Calculated properties

silicon in No. 227, in biaxial tension in (100), equal strains in the plane, free along its normal | r²SCAN | strain normal to the plane (at 0.8% biaxial strain) -0.6 % | strain normal to the plane (at 2% biaxial strain) -1.5 % | strain normal to the plane (at 4% biaxial strain) -3.0 % | strain normal to the plane (at 6% biaxial strain) -4.5 % | strain normal to the plane (at 8% biaxial strain) -6.2 % | strain normal to the plane (at 10% biaxial strain) -8.1 %
2H-tungsten diselenide in No. 194, gold interstitial | r²SCAN+rVV10 | distance from the Au atom to its nearest neighbour, Se (charge +1) 2.32 Å | distance from the Au atom to its nearest neighbour, Se (charge 0) 2.63 Å | distance from the Au atom to its nearest neighbour, Se (charge -1) 2.63 Å
bare TiN(100), reaction MoCl5 → MoCl4* + Cl* at a full inhibitor layer of benzenethiol (bound by PhSH → C6H5S* + ½ H2; 2.8 per nm²), less one molecule per cell,, 1.78 nm² cell | optB88-vdW//r²SCAN+rVV10 (remark: not checked against measurements; an unconfirmed saddle; the inhibitors move aside, over an unknown barrier) | transition-state energy (relative to the separated reactants) -3.93 eV | activation barrier (from the adsorbed state) 1.05 eV | shift of the transition-state energy by the inhibitor (inhibited less uninhibited surface, each at its best site) 1.14 eV
fivefold site of GaF3(01-12), reaction Ga* + 3 F* + 3 HNMe2(g) → Ga vacancy + Ga(NMe2)3(g) + 3 HF(g) at a top Ga atom (originally bonded to 5 F), 2.01 nm² cell | RPBE//r²SCAN+rVV10 (remark: r2SCAN+rVV10 missed its lab check on which materials etch) | overall reaction energy per atom removed 4.17 eV
klockmannite copper(II) selenide in No. 194, r2SCAN structure | HSE06 + Boltzmann transport with a constant mean free path (remark: not checked against measurements) | transverse orbital magnetoresistance Δρ/ρ (averaged over three axes, with field times mean free path at 100 T nm) 0.88 % | transverse orbital magnetoresistance Δρ/ρ (averaged over three axes, with field times mean free path at 1000 T nm) 31 % | longitudinal orbital magnetoresistance Δρ/ρ (averaged over three axes, with field times mean free path at 100 T nm) 0.37 % | longitudinal orbital magnetoresistance Δρ/ρ (averaged over three axes, with field times mean free path at 1000 T nm) 4.3 %
amorphous phase of In-Ga-Zn-O with 4:1:1 cation stoichiometry, In atom (bonded to 5 O; to 6 O without the defect; 2.51 Å from the defect) at an O vacancy (charge +2; the missing O was bonded to 3 In and 1 Ga; nearest metals Ga at 2.1 Å, In at 2.5 Å, In at 2.5 Å, In at 2.6 Å and Zn at 2.8 Å) | r²SCAN (remark: such values missed their lab check, which had only other elements; a learned potential made the glass) | quadrupole coupling C_Q of ¹¹⁵In 185 MHz | field-gradient asymmetry η 0.40
the gas-phase dissociative ionization e⁻ + CF3I → CF2I + F⁺ + 2 e⁻ | CCSD(T)//ωB97X-D3(BJ) | thermochemical threshold energy at 0 K 22.45 eV
β-silicon nitride, lanthanum substitutional on silicon | HSE06 (remark: not checked against measurements) | emission width at 300 K (electron capture at charge 0) 0.73 eV
interstitial hydrogen near the interface between amorphous HfO2 and the underlying amorphous In3GaZn2O8, 7.0 Å into the amorphous In3GaZn2O8 from interface 2, bonded to 1 O at charge +1, bonded to 2 In at charge -1 | HSE06 (remark: one site in one model) | net spin moment (charge state +1) 0.00 μB | length of the H atom's shortest bond, to O (charge state +1) 0.974 Å | intrinsic atomic orbital (IAO) charge of the H atom (charge state +1) 0.38 e
an N vacancy near the interface of SiO2 on the polar faces of GaN, 5.9 Å into the GaN from interface 2, the N face, (000-1), of GaN against SiO2, at a site bonded to 4 Ga | r²SCAN (remark: one site in one model; shallow levels aren't counted) | stable charge across the gap of GaN 1 e
amorphous InGaZnO4 generated with a cooling rate of 3 K/ps, In atom (bonded to 5 O; 3.74 Å from the defect) at an O vacancy holding one H (charge -1; as H on metal; the missing O was bonded to 2 In and 1 Zn; nearest metals In at 1.8 Å, In at 1.8 Å, Zn at 2.0 Å, Ga at 3.0 Å and Ga at 3.4 Å) | HSE06 on r²SCAN geometries (remark: such values missed their lab check, which had only other elements; a learned potential made the glass; metals trap two of the electrons, and in HSE06 such forms are almost never as stable as charge +1) | quadrupole coupling C_Q of ¹¹⁵In -80 MHz
gas-phase reaction P(NMe2)3 + NH3 → P(NH2)(NMe2)2 + HNMe2 | PBE0-D3(BJ) (remark: not checked against measurements) | reaction enthalpy at 298 K 9.5 kJ/mol | reaction entropy at 298 K and 1 bar 23 J/(mol K)
Σ49 (853)[-111] symmetric tilt grain boundary in bcc W | RPBE (remark: not checked against measurements) | work of separation 4.44 J/m²
surface reaction cyclo[CCHCHCHCHCH](ads) → cyclo[CCCHCHCHCH](ads) + H(ads) on tetragonal WSi2(112) (Si termination) | r²SCAN+rVV10//rev-vdW-DF2 (remark: not checked against measurements) | reaction energy (each species adsorbed separately) 0.09 eV
potassium–bismuth neutral-atom pair in isolation, lowest electronic state found, relative to the separate atoms | scalar-relativistic LDA (remark: not checked against measurements) | interaction energy (0.7 Å apart) 744.2 eV | interaction energy (0.8 Å apart) 458.4 eV | interaction energy (0.9 Å apart) 295.5 eV | interaction energy (1 Å apart) 196.1 eV
hydroxylated monoclinic ZrO2(-111) slab carrying 4.5 bridging OH groups per square nanometer, band of the antisymmetric C-H stretch of CH3 bonded to Si (6 modes per cell) at the reacting site after the step O-H* + SiMe3(NMe2) → O-SiMe3* + HNMe2, 1.3 nm² cell | rev-vdW-DF2 (remark: the product may have lower forms) | mean length of the stretching bonds 1.103 Å
amorphous phase of In-Ga-Zn-O with 5:1:3 cation stoichiometry, In atom (bonded to 5 O; to 6 O without the defect; 2.41 Å from the defect) at an O vacancy (charge +2; the missing O was bonded to 3 In; nearest metals In at 2.1 Å, In at 2.4 Å, In at 2.5 Å, Ga at 3.1 Å and Zn at 3.5 Å) | HSE06 on r²SCAN geometries (remark: such values missed their lab check, which had only other elements; a learned potential made the glass) | quadrupole coupling C_Q of ¹¹⁵In 236 MHz
MeOH adsorbed on bare Si0.5Ge0.5(100), with buckled dimers (p(2×2)), coverage 0.82 per nm², intact | r²SCAN+rVV10 (remark: one random arrangement of the alloy) | net Bader charge on the adsorbate -0.06 e | vacuum level shift on adsorption -0.60 eV
α-quartz silica, carbon-hydrogen pair (C_Si–H_i), charge 0, spin 1/2, about C1 symmetry, nucleus: H with 1 O at 0.96 Å, part of the defect, 2.52 Å from the atom with the most spin | PBEsol on HSE06 geometries (remark: this charge is never the stable one) | isotropic ¹H hyperfine coupling a 0.12 MHz | axial ¹H hyperfine coupling b (A∥ = a + 2b) 2.50 MHz | net spin on the atom (in its Voronoi cell) 0.008 electrons
ruthenium in No. 194, (1 1 -2 14) face, unreconstructed, vicinal to (0001) | LDA on rescaled PBEsol geometries (remark: not checked against measurements) | surface energy 3.57 J/m2
bare Cu(111) slab, reaction SiH2I2 → SiHI2* + H* at a full inhibitor layer of butanethiol (bound by BuSH → C4H9S* + ½ H2; 6.1 per nm²), 1.48 nm² cell, gas at 10 Pa | transition-state theory on r²SCAN+rVV10 (remark: not checked against measurements; a higher saddle may lie on the way; an unconfirmed saddle; other bonds change too; the inhibitors move aside, over an unknown barrier; with estimated vibrations) | Arrhenius activation energy of the reaction from the adsorbed state (400 °C) 2.26 eV | log10 of the prefactor of the reaction from the adsorbed state in s⁻¹ (400 °C) 14.2 | log10 of the rate constant of the reaction from the adsorbed state in s⁻¹ (400 °C) -2.7 | log10 of the reverse rate constant in s⁻¹ (400 °C) 10.2 | log10 of the reaction probability per collision (400 °C) -18.6
Hf0.5Zr0.5O2 (Pca2₁) doped with Ce at 6.25% of the cation sublattice, clamped to the polar phase's (111) plane at -2% biaxial strain, in its own lowest orientation, one quasi-random Hf15Zr15Ce2O64 cell | r²SCAN+rVV10 (remark: not checked against measurements) | shortest edge of the pseudocubic cell 5.044 Å | middle edge of the pseudocubic cell 5.060 Å | longest edge of the pseudocubic cell 5.218 Å
MoOI3 adsorbed on Si-terminated tetragonal MoSi2(112) | r²SCAN+rVV10//rev-vdW-DF2 (remark: the same calculation in rev-vdW-DF2 missed its lab check on binding energies; some starts fell apart, so it may be short-lived) | harmonic free energy of adsorption at 10 Pa (200 °C) -2.81 eV | harmonic free energy of adsorption at 10 Pa (300 °C) -2.50 eV | harmonic free energy of adsorption at 10 Pa (400 °C) -2.19 eV
molybdenum in No. 229, P_Mo at the unstable stacking fault along the 1/2[11-1] slip path on (112) | r²SCAN | Bader charge of P (on the site nearest the fault plane) -1.09 e | distance from P to its nearest atom (on the site nearest the fault plane) 2.533 Å | Bader charge of P (far from the fault) -1.04 e | distance from P to its nearest atom (far from the fault) 2.71 Å | relaxation volume (far from the fault) -4.3 Å³